Calculated properties

Task: estimate the r2SCAN meta-GGA result for a lead-on-magnesium substitution (Pb_Mg) in magnesium orthogermanate in Fd3̄m (sublattice concentration 1/16).
Answer: theoretical maximum gap around the Fermi energy 2.351 eV and theoretical occupied-unoccupied gap 2.351 eV
As measured, Mg2GeO4 (spinel, Fd-3m) has an optical gap of 5.1 eV (film, spectroscopic ellipsometry).

Task: estimate the DFT (PBEsol) result for a neutral cadmium monovacancy (V_Cd) in KCdCO₃F in P6̄c2 (42-atom supercell).
Answer: highest spin moment of any atom 0.137 μ_B

Task: estimate the PET-OMat-S (machine-learned potential) result for a neutral gallium-on-copper antisite defect (Ga_Cu) in CuGaSi₂O₆ in R3 (40-atom supercell, elemental reference states).
Answer: defect formation energy 1.2 eV

Task: estimate the GAM result for Ti2FeCoSb2 in I-42d.
Answer: near-Fermi-level density of states (DOS, window half-width ≈ 0.4 eV) 0.893 states/eV per atom, spin polarisation near the Fermi level -46.88 % and highest spin moment of any atom 1.405 μ_B